LaIr2SnSi (I4mm) (on the lattice of LaIr2GeSi) was studied in DFT-HSE06, where its density of states within about 0.2 eV of the Fermi level equals 0.263 states/eV per atom.

Within r²SCAN+D3(BJ), Sb2Te3 (R-3m, rhombohedral) (-0.75% isotropic strain within the (10-10) plane) is found to have a density of states within about 0.2 eV of the Fermi level of 0.279 states/eV per atom, an energy relative to the unstrained cell of 0.387 meV/atom and a mean in-plane stress, positive in tension of -0.234 GPa.

Within DFT-PBEsol, Au3Ba2 (R-3m, rhombohedral) is found to have a density of states within about 0.2 eV of the Fermi level of 0.487 states/eV per atom.

Within optB88-vdW, ZrScP2 (R-3m, rhombohedral) is found to have a density of states within about 0.2 eV of the Fermi level of 0.403 states/eV per atom and a mean Fermi velocity of 5.943 10⁵ m/s.

Ir3La4Ge (Pmm2, orthorhombic) (at 6 GPa) was studied in DFT (LDA), where its density of states within about 0.2 eV of the Fermi level equals 0.557 states/eV per atom.

Within r²SCAN+SOC, Ag5ScMg4 (P4/mmm, tetragonal) is found to have a density of states within about 0.2 eV of the Fermi level of 0.387 states/eV per atom.

Within DFT-r2SCAN, In3Se2 (R-3m, rhombohedral) is found to have a density of states within about 0.2 eV of the Fermi level of 0.235 states/eV per atom.

CoPtNi3Al3 (Amm2) was studied in DFT-HSE06, where its density of states within about 0.2 eV of the Fermi level equals 0.375 states/eV per atom.

In2Pt5Sc (I4/mmm, tetragonal) (-0.75% isotropic strain within the (001) plane) was studied in DFT-PBEsol, where its density of states within about 0.2 eV of the Fermi level equals 0.317 states/eV per atom, its energy relative to the unstrained cell equals 1.246 meV/atom and its mean in-plane stress, positive in tension equals -1.580 GPa.

Cu5W (P-62m, hexagonal) (in the WNi5 lattice) was studied in DFT-r2SCAN, where its density of states within about 0.2 eV of the Fermi level equals 0.302 states/eV per atom.

Within r²SCAN+D4, GaZnMg4 (P4/mmm, tetragonal) is found to have a density of states within about 0.2 eV of the Fermi level of 0.335 states/eV per atom.

Within DFT-r2SCAN, BiAuSr (P-6m2, hexagonal) is found to have a density of states within about 0.2 eV of the Fermi level of 0.223 states/eV per atom and a mean Fermi velocity of 3.919 10⁵ m/s.